DFT results

DFT-HSE06 predicts that a 2D sheet of Bi2Sb4Se3Te6 (+4% biaxial strain in its plane) has an E_vac − E_VBM of 5.66 eV.
PBE+U predicts that a 2D sheet of CdMnCl4 (+2% uniaxial strain in its plane, at right angles to a shortest lattice vector) has an E_vac − E_VBM of 7.25 eV.
PBE+D3(BJ) predicts that a 2D sheet of SnAsSe (on the lattice of GeAsSe) has an E_vac − E_VBM of 4.97 eV.
DFT-PBE predicts that a 2D sheet of PbSe has an E_vac − E_VBM of 4.57 eV.
HSE06@PBE gives a 2D sheet of WMoS4 an E_vac − E_VBM of 6.02 eV.
DFT-PBEsol predicts that a 2D sheet of MoSe2 (+2% biaxial strain in its plane) has an E_vac − E_VBM of 5.46 eV.
DFT-PBE predicts that a 2D sheet of GaSe has an E_vac − E_VBM of 5.83 eV.
DFT-r2SCAN predicts that a 2D sheet of In6Te3Se2S has an E_vac − E_VBM of 5.44 eV.
AM05 gives a 2D sheet of SnPbSSe (remark: doubtful: the k-points may have missed a band edge, or a crossing of bands) an E_vac − E_VBM of 3.56 eV.
DFT-PBEsol gives a 2D sheet of CPH6F (remark: doubtful) an E_vac − E_VBM of 6.80 eV.
DFT-HSE06 gives a 2D sheet of GeS2 an E_vac − E_VBM of 6.44 eV.
DFT-r2SCAN gives a 2D sheet of SnSSe (remark: doubtful) an E_vac − E_VBM of 6.41 eV.